DFT results

## Cu2O(100) surface bearing 5.6 bridging OH groups per nm², representing the native oxide of copper, reaction O-H* + Ru(chd)(CO)3 → O-Ru(CO)3(chd·H)* (Ru(chd)(CO)3 = tricarbonyl(1,3-cyclohexadiene)ruthenium), 1.43 nm² surface unit cell
HSE06-D3(BJ)//r2SCAN+rVV10 results
remark: r2SCAN+rVV10 missed its lab check on barriers; a lower path may exist
energy barrier with respect to the adsorbed state: 1.82 eV
transition-state energy referenced to the reactants at infinite separation: 0.95 eV

## bare W(110) vs. a-SiO2 (4.1 OH/nm²), initial uptake of HfCl4 after the inhibitor 1,3-dimethylimidazol-2-ylidene (100 Pa; a full layer wherever it stays), under 10 Pa of precursor
transition-state theory on r2SCAN+rVV10 (no better than guessing on published processes) results
remark: this method missed its lab check on sticking probabilities; first steps on ideal surfaces, not a film's selectivity; one patch of a glass that a learned potential made; the limits are for a further step that takes 1 s or no time; the slab has a lower form; this approach missed its lab check on selectivity; uptake on SiO2 may be too high; uptake on W(110) is rough
lower bound on the base-10 logarithm of the uptake rate on W(110) relative to SiO2 at 150 °C: -12.0
lower bound on the base-10 logarithm of the uptake rate on W(110) relative to SiO2 at 250 °C: -13.1
lower bound on the base-10 logarithm of the uptake rate on W(110) relative to SiO2 at 350 °C: -13.8
upper limit of log10 of the uptake rate on W(110) over that on SiO2 at 150 °C: -3.4
upper limit of log10 of the uptake rate on W(110) over that on SiO2 at 250 °C: -3.6
upper limit of log10 of the uptake rate on W(110) over that on SiO2 at 350 °C: -3.7

## MgO, S_O defect, N↑ − N↓ equivalent to 0 μB at q = +4 and 1 μB at q = +3
DFT-r2SCAN results
remark: one charge is never the lowest (negative U); the spin is unsure; an unsure charge correction; one vibration describes it poorly; one charge would lose its carrier to a band; such barriers missed their lab check, and real ones can be far lower
classical thermal barrier for hole capture from the 1D configuration-coordinate model, starting charge state +3: 1.46 eV

## gaseous Si(OMe)2(OEt)⁺, singlet, cation of: ethoxodimethoxosilicon
ωB97X-D3(BJ) results
energy of zero-point vibrations: 4.329 eV

## one hafnium atom on an unsupported 1T-phase HfS2 monolayer with one sulfur vacancy on the upper side, at the top of the penetration barrier
r2SCAN+rVV10 results
remark: the spin state depends on the k-mesh
Hirshfeld moment on Hf: 0.03 Bohr magnetons
net spin moment: 0 Bohr magnetons

## Rh vacancy on the Al/Rh-terminated (211) surface of CsCl-type RhAl, ideal bulk termination
RPBE + transition-state theory with r2SCAN vibrations results
remark: the same calculation in r2SCAN missed its lab check on pure metals' adatoms; this ideal face wouldn't be stable in equilibrium
log10 of the single-defect diffusivity transverse to [01-1] in cm² s⁻¹ at 300 °C: -23.6

## amorphous SiO2 with 4.1 Si-CH3 per nm², etch step (*O)2Si(CH3)2 + HF(g) → (*O)SiF(CH3)2 + *OH (HF breaking the Si-O back bond), at the Si that starts bonded to O at 1.64, O at 1.65, C at 1.84 and C at 1.85 Å, whose 1.65 Å bond breaks, 1.45 nm² cell
r2SCAN+rVV10 results
remark: one patch of a glass that a learned potential made; one site of one small amorphous model
Si-F distance at the transition state (a bond that the reaction forms): 2.02 Å
O-H distance at the transition state (a bond that the reaction forms): 1.10 Å
scissile F–H bond length in the transition structure: 1.26 Å
scissile Si–O bond length in the transition structure: 1.85 Å
lower bound on the imaginary frequency of the transition state: 461 cm⁻¹

## W, Vac_W defect, lowest-energy structure on the migration pathway
DFT-r2SCAN results
remark: the same calculation in PBEsol missed its lab check
elastic dipole P, with Pij = P δij (positive for expansion of the host): -10.9 eV

## a free-standing (11-20) film of 10 cation layers cut from α (corundum, R-3c) Al2O3, indexed on a 4.8 × 4.8 × 13.0 Å cell, bare
r2SCAN+rVV10 results
remark: not checked against measurements
surface energy σ (mean of both faces): 2.53 J/m²
energy relative to the bulk α (corundum, R-3c) phase: 281.0 meV per cation
absolute difference in E_vac between the top and bottom surfaces: 0.00 eV

## ZrCp(NMe2)3 adsorbed on Si0.5Ge0.5(100)-(2×1), with one Cl on each dimer atom, 0.82 intact molecules per nm²
rev-vdW-DF2//r2SCAN+rVV10 results
remark: not checked against measurements; the gap nearly closes, so it's sensitive to the cell and method; one random arrangement of the alloy
adsorption energy E_ads (negative = exothermic): -0.57 eV

## C54 TiGe2 (space group Fddd), r2SCAN structure, axes a < b < c
r2SCAN + spin-orbit coupling results
average Fermi velocity: 7.31 ×10⁵ m/s

## single gas-phase pair of neutral Ti and Cr atoms, state: lowest found, energy reference: free atoms
scalar-relativistic ωB97M-V results
remark: not checked against measurements
energy relative to the separated atoms at R = 0.2 Å: 9939.2 eV
energy relative to the separated atoms at R = 0.25 Å: 6173.2 eV
energy relative to the separated atoms at R = 0.3 Å: 3974.0 eV
energy relative to the separated atoms at R = 0.35 Å: 2656.6 eV
energy relative to the separated atoms at R = 0.4 Å: 1850.9 eV
energy relative to the separated atoms at R = 0.45 Å: 1341.4 eV

## cubic Ge (space group No. 227), F_i at the 90° Shockley partial, Burgers vector 1/6⟨112⟩, line along ⟨110⟩, glide plane (111), core structure: glide set, with the double-period reconstruction, one defect per 16.1 Å of line
dielectric-dependent r2SCAN hybrid on r2SCAN geometries results
remark: the same calculation in r2SCAN missed its lab check in Si; an electronic state is unsure
binding energy to the dislocation in charge state -1 (positive = attractive): 0.65 eV

## aqueous conversion of [Hf(C2H3O2)(OH)5]²⁻ (distorted pentagonal bipyramidal, singlet, ligand bound by 2 carboxyl O) to [Hf(C2H3O2)(OH)5]²⁻ (octahedral, singlet, ligand bound by 1 carboxyl O), ligand, in any protonation state: acetate
PBE0-D3(BJ)/SMD//B3LYP-D4 with no outer waters results
remark: not checked against measurements
change in standard Gibbs free energy at 25 °C: -8.1 kJ/mol

## amorphous InGaZnO_x (In/Ga/Zn molar ratio 2/3/1), O atom (bonded to 1 In and 2 Ga; 2.66 Å from the defect) at an O vacancy holding two H (charge 0; as two H on metals; the missing O was bonded to 2 In, 1 Ga and 1 Zn; nearest metals In at 1.8 Å, Ga at 2.1 Å, Zn at 2.4 Å, In at 2.4 Å and In at 3.4 Å)
LAK on r2SCAN geometries results
remark: such values missed their lab check; a learned potential made the glass
NQCC C_Q for ¹⁷O: 5.29 MHz

## amorphous hydrogenated silicon carbonitride (a-SiCN:H) containing 39 at.% hydrogen (Si36N22C28H54 model), one NO molecule
transition-state theory on PBE0-D3(BJ) on r2SCAN+rVV10 geometries results
remark: not checked against measurements; the glass is a bond-switching model; the search can miss sites where the gas takes an electron or reacts; uncertain by an order of magnitude or more; a real film may be far more permeable; in some cells the barrier is only a lower bound for its path, or the top is approximate, as no saddle converged
log10 of the permeability coefficient in mol/(m·s·Pa) at infinite dilution and 25 °C, median over 5 simulation cells: -20.3
log10 of the permeability coefficient in mol/(m·s·Pa) at infinite dilution and 200 °C, median over 5 simulation cells: -18.4
log10 of the permeability coefficient in mol/(m·s·Pa) at infinite dilution and 400 °C, median over 5 simulation cells: -17.4

## pristine C54 TiSi2(001), Cl atom (in Cl2HSi; bonded to Si, and to Ti of the surface; one of 2 alike) of reacted SiHCl3 (split into Cl2HSi (on Si and Ti) and Cl (on Ti)), adsorbate coverage of 0.64 per nm²
r2SCAN ΔSCF on r2SCAN+rVV10 geometries results
remark: not checked against measurements; the thin slab distorts; the surface is metastable, as it has a lower form; other products may be lower
Cl 2p3/2 XPS chemical shift referenced to Cl bonded to Si in the free SiHCl3 molecule after addition of the adsorbate-free surface's work function: -2.60 eV
Cl 2p3/2 binding-energy shift excluding final-state relaxation, relative to Cl bound to Si in gaseous SiHCl3 and aligned to the vacuum level by adding the adsorbate-free work function: 0.09 eV
Cl 2p3/2 final-state shift (screening part only) vs. Si-bonded Cl in SiHCl3(g), after adding the adsorbate-free surface work function: -2.69 eV

## gas-phase dissociative ionization e⁻ + CoCp(NH3) → CoCp + NH3⁺ + 2 e⁻
PBE0-D3(BJ)//ωB97X-D3(BJ) results
remark: not checked against measurements
thermochemical threshold at 0 K: 11.33 eV

## [Zr(C2H6O7P2)(H2O)6]²⁺(aq), square antiprismatic, singlet, ligand bound by 2 phosphoryl O, protonated at alcohol O and phosphoryl O ×2; ligand, in any protonation state: 1-hydroxyethane-1,1-diphosphonate
ωB97M-V/SMD//B3LYP-D4 with no outer waters results
lowest Wiberg bond order from Zr to the ligand's phosphoryl O: 0.59
highest Wiberg bond order from Zr to the ligand's phosphoryl O: 0.65
smallest Zr–O(water) Wiberg bond index (WBI): 0.35
largest Zr–O(water) Wiberg bond index: 0.39

## free-standing HfO2 slab (parent phase: polar orthorhombic Pca21, orientation: (111), cation layers: 5), 1 adsorbed H2O per face in a 45 Å² cell, negative face given 1 H⁺ taken from the positive face, polar direction c
one-shot HSE06 on r2SCAN+rVV10 orbitals and geometries results
remark: not checked against measurements
surface energy σ (mean of both faces, relative to the crystal and free H2O at 0 K): 0.76 J/m²
formation energy relative to monoclinic P21/c bulk and gas-phase H2O at 0 K: 285.2 meV per cation
ΔE_bulk of the parent phase relative to the m-phase (P21/c): 71.9 meV per cation
ΔE per cell for H2O uptake by the bare film (ΔE < 0 is favorable): -3.340 eV

## hydroxylated m-ZrO2(-111) with 4.5 × 10¹⁴ bridging OH/cm², reaction [C5H7O2]* + MoCl5 → Cl* + [C5H7O2]MoCl4* at a full inhibitor layer of acetylacetone (enol) (bound by Hacac + OH* → C5H7O2* + H2O; 3.0 per nm²), less one molecule per cell,, 1.33 nm² surface unit cell
r2SCAN+rVV10 results
remark: not checked against measurements; other bonds change too; the reference layer relaxed to a lower form
reaction energy before product desorption, relative to the separated reactants: -0.07 eV

## aqueous-phase ligand exchange equilibrium [Fe(H2O)6]³⁺ + NH2OH ⇄ [Fe(NH2OH)(H2O)5]³⁺ + H2O, ligand, in any protonation state: hydroxylamine
LC-ωPBE-D3(BJ)/SMD//B3LYP-D4 with no outer waters results
remark: the same calculation in ωB97M-V/SMD missed its lab check; the method's mean absolute error on like measurements is 8.8 log units
log stability constant (log₁₀ K) at 25 °C: 8.9

## the gas-phase reaction [ZnHCl]2 → 2 ZnHCl
a collision-limit estimate on CCSD(T)//PBE0-D3(BJ) results
remark: not checked against measurements
log10(k∞,max/s⁻¹) at 200 °C: 7.4
log10(k∞,max/s⁻¹) at 300 °C: 9.0
log10(k∞,max/s⁻¹) at 400 °C: 10.0

## atomic Cu adsorbed on Al-terminated θ-CuAl2(001) precovered with 5.5 Cl per nm², 1.46 nm² surface supercell
optB88-vdW//rev-vdW-DF2 results
remark: the same calculation in rev-vdW-DF2 missed its lab check on clean surfaces; the surface itself rearranges; an adsorbed atom has sunk below the surface
formation energy relative to Cu(s): -0.11 eV
ΔΔE_ads vs. clean surface (positive = weaker binding): -0.48 eV

## single gas-phase pair of neutral V and Zn atoms, lowest state found, V(r)/(Z_1Z_2e²/4πε_0r)
scalar-relativistic r2SCAN results
remark: not checked against measurements; r2SCAN's free V atom has a configuration that isn't the lowest in CCSD(T)
Coulomb screening factor for atoms 0.9 Å apart: 0.0122
Coulomb screening factor for atoms 1 Å apart: 0.00868
Coulomb screening factor for atoms 1.1 Å apart: 0.00610
Coulomb screening factor for atoms 1.2 Å apart: 0.00430
Coulomb screening factor for atoms 1.3 Å apart: 0.00305
Coulomb screening factor for atoms 1.4 Å apart: 0.00218

## amorphous InGaZnO_x (In/Ga/Zn molar ratio 5/1/3), O atom (bonded to 3 In and 1 Ga; 3.37 Å from the defect) at interstitial H (charge -1; as a hydroxyl; nearest metals Zn at 2.6 Å, In at 2.8 Å, In at 2.9 Å, In at 3.1 Å and In at 3.1 Å)
DFT-r2SCAN results
remark: such values missed their lab check; a learned potential made the glass; metals trap two of the electrons, and in HSE06 such forms are almost never as stable as charge +1; includes a lasting rearrangement of the glass; the sign means little, as η is near 1
NQCC C_Q for ¹⁷O: 3.08 MHz
asymmetry ηQ of the quadrupole coupling tensor: 0.95

## amorphous indium zinc oxide with an atomic In:Zn ratio of 1:3, O atom (neighbours Zn at 1.89 Å (which has 4 O), Zn at 1.94 Å (4 O), Zn at 1.98 Å (4 O), Zn at 2.08 Å (4 O)), sample 2, generated by quenching, no defect introduced
HSE06 ΔSCF on r2SCAN geometries results
remark: not checked against measurements; a learned potential made the glass
O 1s core-level binding energy shift relative to the O average in the defect-free film: 0.52 eV

## uncharged 180° domain wall in a CuInP2S6-type monolayer of CuInP2S6, at -2% biaxial strain, started between two rows of mobile ions, two walls per 2 cells
r2SCAN+rVV10 results
remark: not checked against measurements; the wall may be at a saddle, and functionals differ widely
domain wall formation energy (< 0 when stripe domains are lower in energy): -4.10 meV/Å
maximum polar displacement between domain walls normalized to the single-domain value: 1.01

## BuOH adsorbed on bare RuO2(110), 0.85 intact molecules per nm²
r2SCAN+rVV10 results
remark: the slab's magnetism is unchecked; the slab's magnetism is probably much exaggerated
distortion energy of the surface on adsorption: 0.13 eV
E(adsorbate in adsorbed geometry) − E(relaxed free adsorbate): 0.19 eV
interaction energy between the distorted adsorbate and distorted surface: -2.51 eV
non-local van der Waals contribution to the adsorption energy: -0.55 eV

## the aqueous equilibrium [Cd(H2O)7]²⁺ + NO3⁻ ⇌ [Cd(NO3)(H2O)5]⁺ + 2 H2O, ligand, in any protonation state: nitrate
ωB97M-V/C-PCM//B3LYP-D4 with no outer waters results
remark: the same calculation in ωB97M-V/SMD missed its lab check
log stability constant (log₁₀ K) at 25 °C: 5.2

## Ge-doped Pca21 ZrO2, 6.25% of cation sites, with (010)-layered dopants occupying adjacent cation planes in sequence, unstressed Zr30Ge2O64 supercell, single-domain, long axis labelled 1, positive 3 along the polarization relative to the fluorite parent phase
DFT-PBEsol results
remark: not checked against measurements
e33: -1.94 C m⁻²
e31: -1.77 C m⁻²
e32: -2.03 C m⁻²
e15: -0.36 C m⁻²
e24: 0.89 C m⁻²

## clean GaN(11-20) surface, reaction Mg(C5H5)2(g) → MgC5H5* + C5H5* (dissociative adsorption; MgC5H5 goes to the Ga atom and C5H5 to the N atom) at two top atoms that surface each other across a trough (bare Ga and bare N), surface cell area 1.14 nm²
ωB97M-V//r2SCAN+rVV10 results
remark: not checked against measurements; one fragment hasn't reached its own site
reaction energy relative to the separated reactants: -0.78 eV